Formula & Method & Remark & Result \\
\hline
C2/m TaAs2(20-1) on P-4m2 AlInP2(100) [zincblende (110)] & r²SCAN+rVV10 & this method failed a lab check: work of separation & interface separation energy 1.17 J m⁻² \\
hexagonal Mg(0001)/cubic Au(111) & r²SCAN+rVV10 & - & interface separation energy 2.47 J m⁻²; shortest film–substrate distance 2.59 Å; V$_{CPD}$ -1.36 eV \\